Simulation summary

With DD-r2SCAN, we obtain for the Sn_Ga–Mn_Ga complex in hexagonal gallium nitride (net magnetization 3 μB (q = +2), 4 μB (q = +1)) (remark: the pair isn't bound at some charges; from an extrapolated curve; such barriers missed their lab check, and real ones can be far lower) a classical electron capture barrier at charge +2 from the configuration coordinate diagram of 1.95 eV and a classical barrier for hole capture at charge state +1 (configuration-coordinate diagram) of 0.00 eV.

With harmonic transition-state theory on RPBE//rev-vdW-DF2, we obtain for the surface reaction SiH(CH3)3* → Si(CH3)3* + H* over Ir(111) at a Me-amd coverage of 2.5 per nm² (1.61 nm² cell, Me-amd: N,N'-dimethylacetamidinate) (remark: the path may rise further; only an estimate, as no saddle converged; may be too fast, as any rise to the separated fragments isn't counted; the reactant is unbound in this method, so this means little) a log10 kf(200 °C) in s⁻¹ of 12.3, a log10 kf(300 °C) in s⁻¹ of 12.3 and a log10 kf(400 °C) in s⁻¹ of 12.4.

Calculations on the Al_Hf–Al_Hf complex in hafnia in #29 (charge -1, spin 1/2, about C1 symmetry, nucleus: Al with 5 O at 1.87 to 2.18 Å, part of the defect, 2.73 Å from the atom with the most spin) with DD-PBE0 on HSE06 geometries (remark: this charge is never the stable one; the electron may be partly the host's own; the isotropic part lacks core polarization) yield a ²⁷Al isotropic hyperfine coupling constant of -4.60 MHz and a b(²⁷Al) = (A∥ − A_iso)/2 of 0.57 MHz.

With rev-vdW-DF2, we obtain for the reaction NH3* + Cl* → NH2* + HCl* on Al-terminated Ni2Al3(10-11) (remark: not checked against measurements) a reaction energy E_rxn, non-interacting separate adsorbates of 1.28 eV.

With LAK on r2SCAN geometries, we obtain for a Zn atom (bonded to 4 O; 2.49 Å from the defect) at an O vacancy (charge 0; the missing O was bonded to 2 In and 1 Ga; nearest metals In at 1.5 Å, Ga at 1.7 Å, Zn at 2.5 Å, In at 2.7 Å and Ga at 3.0 Å) in low-density amorphous InGaZnO4 (4.75 g/cm³) (remark: such values missed their lab check; a learned potential made the glass; includes a lasting rearrangement of the glass; the sign means little, as η is near 1) a nuclear quadrupole coupling constant C_Q of ⁶⁷Zn of -16.2 MHz.

Calculations on an unsupported nanowire of diameter 0.79 nm with its axis along [110], made of tantalum carbide in #225 (14 atoms per unit cell, composition Ta7C7, T = 300 K, transport along the wire axis) with PBEsol on rescaled r2SCAN geometries (remark: not checked against measurements; functionals differ widely on its moments) yield a ballistic Landauer conductance of 5.32 G₀, a ballistic conductance per unit cross-sectional area of 0.845 ×10¹⁵ S/m², a ballistic conductance per unit area relative to bulk of 0.780, a ratio of electrical conductivity to that of the bulk for a common constant relaxation time of 0.234 and a percentage of ballistic conductance carried by majority-spin electrons of 62 %.

With rev-vdW-DF2, we obtain for CH3CHI adsorbed on Mo(110) precovered with 3.6 PF3 per nm² (1.12 nm² cell) a total net Bader charge summed over the adsorbate atoms of 0.12 e, a work function change upon adsorption, ΔΦ of -0.55 eV and a highest harmonic vibrational frequency of the adsorbate of 3108 cm-1.

Calculations on the reactant complex of the gas-phase protolysis Ga(CH3)3 + CH3SH → Ga(CH3S)(CH3)2 + CH4 (singlet) with r2SCAN-D4//ωB97X-D3(BJ) (remark: not checked against measurements) yield an enthalpy relative to the separated reactants at 298 K of -47.7 kJ/mol.